DFT results

Pt$_{2}$Te$_{3}$ [R$\bar{3}$m], element: Pt
functional: r2SCAN, initial state alone
mean initial-state E$_{B}$(Pt 4f7/2): 71.40 eV
initial-state ΔE$_{B}$ of Pt 4f7/2 (max − min over sites): 0.81 eV

YPt4 [Imma], element: Pt
functional: r2SCAN, initial state alone
mean initial-state E$_{B}$(Pt 4f7/2): 70.75 eV
initial-state ΔE$_{B}$ of Pt 4f7/2 (max − min over sites): 0.15 eV